{"formula": "CaPd5P2", "sg": "Immm", "case": "neutral P-site vacancy (VP), P-rich", "xc": "r2SCAN", "formation energy [eV]": 2.08}
{"formula": "TiNiP", "sg": "Pnma", "case": "neutral P-site vacancy (VP), P-rich", "xc": "r2SCAN", "formation energy [eV]": 3.75}
{"formula": "ordered Hf0.5Ti0.5N", "sg": "P4/mmm", "case": "neutral N-site vacancy (VN), N-rich growth, Wyckoff site 1b at x = 0, y = 0, z = 0.5", "xc": "r2SCAN", "formation energy [eV]": 3.10}
{"formula": "La2SiO5", "sg": "P21/c", "case": "neutral O-site vacancy (VO), 4e site (0.41, 0.74, 0.05), under O-rich conditions", "xc": "r2SCAN", "formation energy [eV]": 5.80}
{"formula": "BaFe4O7", "sg": "P63/m", "case": "neutral Fe vacancy, site 4e at 0 0 0.12, Fe-rich", "xc": "r2SCAN+U", "formation energy [eV]": 6.84}
{"formula": "Sc2TiRh5B2", "sg": "P4/mbm", "case": "neutral Ti-site vacancy (VTi), Ti-rich", "xc": "r2SCAN", "formation energy [eV]": 2.97}
{"formula": "CePd2Sn2", "sg": "P21/m", "case": "neutral Ce-site vacancy (VCe), Ce-rich", "xc": "r2SCAN", "formation energy [eV]": 3.89}
{"formula": "MgP2O6", "sg": "C2/c", "case": "neutral P-site vacancy (VP), at (0.2, 0.01, 0.7), Wyckoff 8f, μ_P at the P-rich limit", "xc": "r2SCAN", "formation energy [eV]": 11.47}
{"formula": "CaLaFeVO6", "sg": "Pc", "case": "neutral Fe-site vacancy (v_Fe), Fe-rich", "xc": "r2SCAN+U", "formation energy [eV]": 2.55}
{"formula": "Sr2Pt2In", "sg": "C2/c", "case": "neutral Pt-site vacancy (VPt), Pt-rich", "xc": "r2SCAN", "formation energy [eV]": 2.12}
{"formula": "Nb2(PO4)3", "sg": "C2/c", "case": "neutral P vacancy, site 8f at 0.14 0.11 0.74, P-rich", "xc": "r2SCAN", "formation energy [eV]": 1.80}
{"formula": "Ca3Cu2Al7", "sg": "R-3m", "case": "neutral Cu vacancy, Cu-rich", "xc": "r2SCAN", "formation energy [eV]": 0.95}
{"formula": "CaPtAl", "sg": "Pnma", "case": "neutral Pt vacancy, Pt-rich", "xc": "r2SCAN", "formation energy [eV]": 2.98}
{"formula": "CuInGeS4", "sg": "I-4", "case": "neutral S-site vacancy (VS), S-rich", "xc": "r2SCAN", "formation energy [eV]": 1.83}
{"formula": "BeSiAsP", "sg": "Cc", "case": "neutral Be-site vacancy (VBe), Be-rich", "xc": "r2SCAN", "formation energy [eV]": 3.28}
{"formula": "SrCaMgAs2", "sg": "Cmc21", "case": "neutral Ca-site vacancy (VCa), Ca-rich", "xc": "r2SCAN+rVV10", "formation energy [eV]": 4.00}
{"formula": "Y2B5", "sg": "P21/c", "case": "neutral Y vacancy, site 4e at 0.23 0.19 0.13, Y-rich", "xc": "r2SCAN", "formation energy [eV]": 4.42}
{"formula": "C12H11CdCl2N5O3", "sg": "P-1", "case": "neutral O vacancy, site 2i at 0.09 0.29 0.13, O-rich", "xc": "r2SCAN+rVV10", "formation energy [eV]": 1.65}
{"formula": "PdCr2Te4", "sg": "Fd-3m", "case": "neutral Cr-site vacancy (VCr), Cr-rich", "xc": "r2SCAN+rVV10", "formation energy [eV]": 2.26}
{"formula": "Sr9Cu2Zn4O14", "sg": "C2/m", "case": "neutral Sr-site vacancy (VSr), 4i, frac. coords. 0.19 0 0.07, μ_Sr at the Sr-rich limit", "xc": "r2SCAN", "formation energy [eV]": 6.51}
{"formula": "Pd8Te", "sg": "I4/mmm", "case": "neutral Pd vacancy, site 8h at 0.33 0.33 0, Pd-rich", "xc": "r2SCAN", "formation energy [eV]": 0.70}
{"formula": "ScPdPtGa", "sg": "F-43m", "case": "neutral Sc-site vacancy (VSc), Sc-rich", "xc": "r2SCAN", "formation energy [eV]": 0.71}
{"formula": "Sr2Ir3O8", "sg": "C2/m", "case": "neutral O-site vacancy (VO), 4i, frac. coords. 0.4 0 0.54, μ_O at the O-rich limit", "xc": "r2SCAN", "formation energy [eV]": 3.11}
{"formula": "Ba2BiInS5", "sg": "Cmc21", "case": "neutral Bi-site vacancy (VBi), Bi-rich", "xc": "r2SCAN+rVV10", "formation energy [eV]": 3.57}
{"formula": "Sc4Rh7Ge6", "sg": "Im-3m", "case": "neutral Ge vacancy, Ge-rich", "xc": "r2SCAN", "formation energy [eV]": 3.00}
{"formula": "Sr3SiO5", "sg": "P4/ncc", "case": "neutral Si-site vacancy (VSi), Si-rich", "xc": "r2SCAN", "formation energy [eV]": 12.85}
{"formula": "Sr4CaMn2O6S2", "sg": "P-4m2", "case": "neutral Mn-site vacancy (VMn), Mn-rich", "xc": "r2SCAN", "formation energy [eV]": 3.42}
{"formula": "ordered Mg0.5Cd0.5SiP2", "sg": "I-4", "case": "neutral P-site vacancy (VP), P-rich", "xc": "r2SCAN", "formation energy [eV]": 3.15}
{"formula": "ordered W0.5Mo0.5S2", "sg": "Cmm2", "case": "neutral S-site vacancy (VS), 4e site (0, 0.12, 0.33), under S-rich conditions", "xc": "r2SCAN+rVV10", "formation energy [eV]": 3.11}
{"formula": "BaSb2F12", "sg": "P-1", "case": "neutral Sb-site vacancy (VSb), Sb-rich", "xc": "r2SCAN+rVV10", "formation energy [eV]": 16.38}
{"formula": "B1 LaSe", "case": "neutral La-site vacancy (VLa), La-rich", "xc": "r2SCAN+rVV10", "formation energy [eV]": 2.23}
{"formula": "Ti4RuRh3", "sg": "P4/mmm", "case": "neutral Ru-site vacancy (VRu), Ru-rich", "xc": "r2SCAN", "formation energy [eV]": 2.05}